LiRhF4 in P21/c was studied in HSE, where its calculated least direct gap equals 3.07 eV and its density equals 4.60 g/cm³.